First-principles data

Ba1 Ga12 Ir6 in R-3m, No. 166 was studied in r2SCAN, where its reflectance dip wavelength equals 740 nm and its dip reflectance equals 41 %.
Ba1 In2 Mg2 Sr2 in R-3m, No. 166 was studied in r2SCAN, where its reflectance dip wavelength equals 460 nm and its dip reflectance equals 46 %.
filled skutterudite SmFe4P12 was studied in r2SCAN, where its reflectance dip wavelength equals 480 nm and its dip reflectance equals 44 %.
Ga2 Ir1 La1 Pd1 in P4/nmm, No. 129 was studied in r2SCAN, where its reflectance dip wavelength equals 500 nm and its dip reflectance equals 47 %.
Au1 Mn1 Zn4 in P6/mmm, No. 191 was studied in r2SCAN, where its reflectance dip wavelength equals 630 nm and its dip reflectance equals 59 %.
Ir2CrAl in P4/mmm was studied in r2SCAN, where its reflectance dip wavelength equals 540 nm and its dip reflectance equals 52 %.
Mn1 P2 Sc6 in P-62m, No. 189 was studied in r2SCAN, where its reflectance dip wavelength equals 440 nm and its dip reflectance equals 32 %.
Within r2SCAN, Ba1 Ge2 Pt1 Si1 in I4mm, No. 107 is found to have a reflectance dip wavelength of 540 nm and a dip reflectance of 45 %.
Ga6 La1 Zn1 in P4/mmm, No. 123 was studied in r2SCAN, where its reflectance dip wavelength equals 520 nm and its dip reflectance equals 59 %.
Within r2SCAN, Ge2 La1 Y1 Zn2 in P6<sub>3</sub>/mmc, No. 194 is found to have a reflectance dip wavelength of 480 nm and a dip reflectance of 44 %.
Within r2SCAN, Ni5 Sc4 Zn1 in P4/mmm, No. 123 is found to have a reflectance dip wavelength of 480 nm and a dip reflectance of 38 %.
Ni1 Sr1 Zn1 in P-6m2, No. 187 was studied in r2SCAN, where its reflectance dip wavelength equals 510 nm and its dip reflectance equals 53 %.
Within r2SCAN, Ag3GaAl2 in P21/m is found to have a reflectance dip wavelength of 660 nm and a dip reflectance of 70 %.
Mg3TiPd12 in P4/mmm was studied in r2SCAN, where its reflectance dip wavelength equals 450 nm and its dip reflectance equals 57 %.
P2 Sr1 Zr1 in R3m, No. 160 was studied in r2SCAN, where its reflectance dip wavelength equals 500 nm and its dip reflectance equals 25 %.
La2Rh4GaP3 in P-4m2 was studied in r2SCAN, where its reflectance dip wavelength equals 530 nm and its dip reflectance equals 40 %.
Mg2Ag7Al2 in Imm2 was studied in r2SCAN, where its reflectance dip wavelength equals 600 nm and its dip reflectance equals 68 %.
Ba2Ga2Ge2P in C2/m was studied in r2SCAN, where its reflectance dip wavelength equals 480 nm and its dip reflectance equals 46 %.
Within r2SCAN, Al2 Ca1 Zn2 in P4/nmm, No. 129 is found to have a reflectance dip wavelength of 740 nm and a dip reflectance of 46 %.
Within r2SCAN, S1 Sb1 Y1 in I4/mmm, No. 139 is found to have a reflectance dip wavelength of 570 nm and a dip reflectance of 33 %.
Within r2SCAN, Ac1 As1 O2 Zr1 in Cmcm, No. 63 is found to have a reflectance dip wavelength of 550 nm and a dip reflectance of 25 %.
Within r2SCAN, Ni1 Sc6 Si2 in P-62m, No. 189 is found to have a reflectance dip wavelength of 620 nm and a dip reflectance of 38 %.
Within r2SCAN, V4RuIr5 in P4/mmm is found to have a reflectance dip wavelength of 550 nm and a dip reflectance of 61 %.
Ba1 Ge1 Rh1 Sn1 in P4/nmm, No. 129 was studied in r2SCAN, where its reflectance dip wavelength equals 420 nm and its dip reflectance equals 43 %.
Within r2SCAN, Au1 Hf5 Rh6 in Immm, No. 71 is found to have a reflectance dip wavelength of 530 nm and a dip reflectance of 41 %.
Au2 In2 Zn1 in Pmmn, No. 59 was studied in r2SCAN, where its reflectance dip wavelength equals 490 nm and its dip reflectance equals 66 %.
B1 Ca1 Ga2 Ni2 in P4/mmm, No. 123 was studied in r2SCAN, where its reflectance dip wavelength equals 440 nm and its dip reflectance equals 41 %.
Al1 Ca1 Rh1 in Pnma, No. 62 was studied in r2SCAN, where its reflectance dip wavelength equals 700 nm and its dip reflectance equals 56 %.
Within r2SCAN, Ga2 La1 Pt2 Sc1 in P-3m1, No. 164 is found to have a reflectance dip wavelength of 530 nm and a dip reflectance of 38 %.
cubic Laves phase YbNi<sub>2</sub> was studied in r2SCAN, where its reflectance dip wavelength equals 450 nm and its dip reflectance equals 47 %.
Within r2SCAN, Ba2 Sr1 Zn9 in R-3m, No. 166 is found to have a reflectance dip wavelength of 630 nm and a dip reflectance of 56 %.
Within r2SCAN, FeNi2GaN in P4/mmm is found to have a reflectance dip wavelength of 550 nm and a dip reflectance of 39 %.